Calculated properties

Crystal	Space group	Theory	B0 [GPa]
matlockite-type strontium fluoroiodide	-	r2SCAN+rVV10	25
hexagonal Co6 Mg1 P4	P-6m2	r2SCAN	212
monoclinic Mn1 Sn2 Y1	C2/m	r2SCAN	59
Al2Hf5N3	R-3m	r2SCAN+rVV10	184